{"formula": "Mg₂Pt₃Ga₂", "sg": "R-3m", "case": "In replacing Ga, 1 in 14", "xc": "r²SCAN", "substitution energy [eV]": 0.49}
{"formula": "CoPtNi₃Al₃", "sg": "Pm", "case": "neutral missing Ni atom (site 1 of 3), 24-atom cell, from the pure elements", "xc": "MS0", "remark": "doubtful: it includes the strain energy of another functional's geometry", "ΔEf [eV]": 1.08}